Calculations on distorted 1T-niobium ditelluride (r2SCAN structure, axes b < c < a) with HSE06 + Boltzmann transport with a constant mean free path (remark: not checked against measurements; without dispersion, so weakly bound layers or chains may lie too far apart) yield a transverse orbital magnetoresistance Δρ/ρ (averaged over three axes, with field times mean free path at 100 T nm) of 3.1 %, a transverse orbital magnetoresistance Δρ/ρ (averaged over three axes, with field times mean free path at 1000 T nm) of 62 %, a longitudinal orbital magnetoresistance Δρ/ρ (averaged over three axes, with field times mean free path at 100 T nm) of 2.2 % and a longitudinal orbital magnetoresistance Δρ/ρ (averaged over three axes, with field times mean free path at 1000 T nm) of 36 %.

Calculations on a Zn atom (bonded to 4 O; 2.85 Å from the defect) at interstitial H (charge +1; as a hydroxyl; nearest metals Ga at 2.5 Å, Zn at 2.6 Å, In at 2.7 Å, Zn at 2.8 Å and In at 3.0 Å) in amorphous mixed oxide of indium, gallium and zinc in the atomic proportions 2:1:1 with LAK on r2SCAN geometries (remark: such values missed their lab check; a learned potential made the glass; includes a lasting rearrangement of the glass) yield a quadrupole coupling C_Q of ⁶⁷Zn of -37.0 MHz.

With DD-RSH-CAM, we obtain for interstitial zinc (Zn$_\text{i}$) in zinc-blende Ge$_{0.5}$Si$_{0.5}$ in F$\bar{4}$3m, no. 216 (remark: a lower state may be missing; a further charge may be stable; a charge may not be stable; this method missed its lab check) a highest stable charge of 2 e.

Calculations on substitutional zinc on the antimony site (Zn$_\text{Sb}$) in orthorhombic antimony selenide (on the 4c site with 6 Se neighbours at a mean 2.95 Å, in the growth that favours it most, with chemical potentials relative to the elements of -1.65 eV for Zn and -0.71 eV for Sb) with r2SCAN+rVV10 with HSE06 band edges (remark: not checked against measurements) yield a formation energy with Fermi level at valence band top (charge +1) of 0.68 eV, a formation energy with Fermi level at valence band top (charge -1) of 1.38 eV and a formation energy with Fermi level in mid gap of 0.68 eV.

With r2SCAN-D4//ωB97X-D3(BJ), we obtain for dissociative electron capture by gaseous RhH$_{2}$F to give RhH$_{2}$ + F⁻ (remark: not checked against measurements; a species has a lower, rearranged form) a thermochemical threshold energy at 0 K of 0.52 eV.

Calculations on cyclo[CH(Si)CHCHCHCH] adsorbed on Sc/Si-terminated ScSi(010) (axes c < a < b) with rev-vdW-DF2 (remark: some starts fell apart, so it may be short-lived) yield a shortest bond from adsorbate Si to surface Si of 2.33 Å, a shortest bond from adsorbate Si to surface Sc of 2.72 Å, a shortest bond from adsorbate C to surface Sc of 2.80 Å, a Si-C bond length within the adsorbate of 2.01 Å and a longest C-C bond length within the adsorbate of 1.48 Å.

With HSE, we obtain for a vacant oxygen site paired with substitutional aluminum on the hafnium site (Va$_\text{O}$–Al$_\text{Hf}$) in m-hafnium oxide (charge 0, spin 1/2, on the O site with 3 Hf at a mean 2.08 Å, about C1 symmetry, nucleus: O with 3 Hf at 2.05 to 2.13 Å, 4.51 Å from the atom with the most spin) an isotropic ¹⁷O hyperfine coupling a of -12.4 MHz, an axial ¹⁷O hyperfine coupling b (A∥ = a + 2b) of -4.12 MHz, a quadrupole coupling eQVzz/h of ¹⁷O of 1.94 MHz, a field-gradient asymmetry η of 0.20, a net spin on the atom (in its Voronoi cell) of 0.055 electrons and a net s spin on the atom (in its PAW sphere) of 0.001 electrons.

Calculations on a peroxide defect formed by hole self-trapping (charge state +2) in amorphous In-Ga-Zn-O (In:Ga:Zn = 2:3:1) (on atoms within a few Å of an O site at the top of the valence band, originally bonded to Ga at 1.86 Å, Zn at 1.88 Å, In at 2.06 Å) with HISS (remark: a learned potential made the glass; not checked against measurements, and a related check on crystals missed; a single hole may be bound too weakly; one site in one model; includes a lasting rearrangement of the glass; a lower form of another sort isn't counted) yield a transition level below conduction band (+2/+1) of 2.15 eV and a transition level above valence band (+2/+1) of 1.41 eV.

Calculations on the fcc Cu Σ17 [1$\bar{1}$0](334) symmetric tilt GB with GGA-PBEsol (remark: the same calculation in r2SCAN missed its lab check; a lower structure may exist; may depend on the cell's size) yield a grain boundary energy of 0.628 J/m².

Calculations on NH$_{2}$⁻ formation from WO$_{2}$(NH$_{2}$) by gas-phase DEA with loss of neutral WO$_{2}$ with ωB97M-V//ωB97X-D3(BJ) (remark: not checked against measurements; spin-contaminated) yield a thermochemical threshold energy at 0 K of 4.00 eV.

With DD-r2SCAN, we obtain for Tc on In's site in bixbyite In2O3 in Ia-3 (in its lowest form at each charge) (remark: not checked against measurements) a relaxation volume (charge +2, Fermi level at the valence band top) of -3.7 Å³ and a relaxation volume (charge +2, Fermi level at the conduction band bottom) of 7.7 Å³.

Calculations on the SiHCl adsorbate on the Si termination of hexagonal MoSi$_{2}$(10$\bar{1}$1) with rev-vdW-DF2 yield a net Bader charge on the adsorbate of -0.06 e, a work function change on adsorption (one adsorbate per 1.07 nm²) of 0.09 eV and a highest harmonic wavenumber of the adsorbate of 2123 cm-1.

With optB88-vdW//rev-vdW-DF2, we obtain for HN(CH$_{3}$)$_{2}$* on the Ni-terminated δ-Ni$_{2}$Si(100) surface (axes b < a < c) (remark: the same calculation in rev-vdW-DF2 missed its lab check) an adsorption energy (negative if bound) of -1.56 eV and a formation energy (against CH4(g), NH3(g) and H2(g)) of 0.32 eV.

With r2SCAN+rVV10, we obtain for a vacancy of B beside an adatom of H in free-standing monolayer h-BN (remark: a lower bound, as the guest's own compounds aren't counted; not checked against measurements) a formation energy when neutral (B-rich, with H from H2 gas) of 7.30 eV and a formation energy when neutral (N-rich, with H from H2 gas) of 4.62 eV.

Calculations on substitutional gadolinium on the aluminum site (Gd$_\text{Al}$) in wurtzite aluminum nitride in P6$_{3}$mc, no. 186 (neutral) with HSE yield an on-site force constant of Gd (softest direction) of 21.1 eV/Å², an on-site force constant of Gd (intermediate direction) of 25.5 eV/Å² and an on-site force constant of Gd (stiffest direction) of 25.5 eV/Å².

Calculations on the aqueous cleavage of the Si-O bond of Si(SiH3)3-OH (a cluster model of silicon) by H3PO4 (3 further explicit waters, etchant at 1 mol/L, direct path with no adduct) with ωB97M-V/SMD//B3LYP-D4 (remark: this method missed its lab check) yield a Gibbs energy of the reactant complex relative to the separated reactants (25 °C) of 19.9 kJ/mol, a Gibbs energy of the transition state relative to the separated reactants (Si-O forms, Si-O breaks and H transfer, 25 °C) of 57.4 kJ/mol and a Gibbs energy of the product complex relative to the separated reactants (25 °C) of 7.8 kJ/mol.